Mg3SbAs (space group C2/m) by r²SCAN+rVV10 → volume 27.9 Å3/atom
cesium bismuth selenide Cs3BiSe3 (space group P213, No. 198) by HSEsol → volume 42.0 Å3/atom